Computed values

Compound & Symmetry & Functional & Formation energy from the elements [eV per atom] \\
\hline
tetragonal CaSrHf$_2$O$_6$ & P4/mmm & PBEsol & -3.41 \\